Crystal  System  Method  Remark  Thermochemical onset at 0 K [eV]
gas-phase ion-pair formation e⁻ + Pd(NH2)(hfac) → Pd(hfac)⁺ + NH2⁻ + e⁻  hfac: hexafluoroacetylacetonato  r2SCAN-D4//ωB97X-D3(BJ)  not checked against measurements  10.12
the gas-phase dissociative electron attachment e⁻ + Bi(NMe2)3 → Bi(NMe2)2 + NMe2⁻  -  CCSD(T)//ωB97X-D3(BJ)  not checked against measurements  1.49
gas-phase DEA reaction VCl₃(NiPr₂) + e⁻ → VCl₂(NiPr₂) + Cl⁻  -  ωB97M-V//ωB97X-D3(BJ)  not checked against measurements  -0.49
the gas-phase dissociative electron attachment e⁻ + LaCp2(SH) → LaCp2⁻ + SH  -  r2SCAN-D4//ωB97X-D3(BJ)  not checked against measurements; a ground state's spin is unsure  3.40
the gas-phase dissociative electron attachment e⁻ + CoCp(CO)(NMe3) → Co(CO)(NMe3) + Cp⁻  -  ωB97M-V//ωB97X-D3(BJ)  not checked against measurements; a ground state's spin is unsure  1.18
gas-phase dissociative ionization e⁻ + CuCl(thf) → Cu(thf) + Cl⁺ + 2 e⁻  thf: tetrahydrofuran  CCSD(T)//ωB97X-D3(BJ)  not checked against measurements  17.88
the gas-phase dissociative ionization e⁻ + Co(CO)(NO)(PMe3) → Co(NO)(PMe3)⁺ + CO + 2 e⁻  -  B2GP-PLYP-D3(BJ)//ωB97X-D3(BJ)  not checked against measurements; a ground state's spin is unsure  8.06
capture of a free electron by vapor-phase As(NCO)₃ with dissociation to As(NCO)₂⁻ + NCO  -  CCSD(T)//ωB97X-D3(BJ)  not checked against measurements  1.32
the gas-phase ion-pair formation e⁻ + MoO2(NMe2) → MoO2⁻ + NMe2⁺ (rearranged) + e⁻  -  r2SCAN-D4//ωB97X-D3(BJ)  not checked against measurements  7.80
gas-phase ion-pair formation e⁻ + Pt(CO)3(py) → Pt(CO)2(py)⁻ (as loosely held pieces) + CO⁺ + e⁻  py: pyridine  r2SCAN-D4//ωB97X-D3(BJ)  not checked against measurements  13.91
the gas-phase dissociative ionization e⁻ + TiCl4(CO) → TiCl4⁺ + CO + 2 e⁻  -  CCSD(T)//ωB97X-D3(BJ)  not checked against measurements; some of this molecule's thresholds have a large triples correction  11.37
gas-phase dissociative electron attachment e⁻ + Mo(EtCp) → Mo + EtCp⁻  -  CCSD(T)//ωB97X-D3(BJ)  not checked against measurements  0.58